Computed values

When a short-circuited W(110)/Hf0.5Zr0.5O2(001)/W(110) capacitor with a polar Pca2_1 film (8 cation planes thick, ordered alloy, bcc W strained to fit the film, abrupt single-domain model, polarization counted from cubic fluorite, with Sr in place of all the outermost cations and 1 O removed for each outermost cation at its top interface, polarized away from the top interface, planes counted from the interface that the polarization points away from) is calculated with r2SCAN+rVV10 (remark: not checked against measurements), the out-of-plane polar cation–anion displacement δz in cation plane 2 is 0.84 Å, the out-of-plane polar cation–anion displacement δz in cation plane 3 is 0.33 Å, the out-of-plane polar cation–anion displacement δz in cation plane 4 is 0.33 Å, the out-of-plane polar cation–anion displacement δz in cation plane 5 is 0.33 Å, the out-of-plane polar cation–anion displacement δz in cation plane 6 is 0.34 Å and the out-of-plane polar cation–anion displacement δz in cation plane 7 is 0.34 Å.